Calculated properties

When Zn2NiLa (Cmmm) (+3.6% [010] uniaxial strain) is calculated with GGA-PBEsol (remark: doubtful), the energy relative to the unstrained cell is 5.252 meV/atom.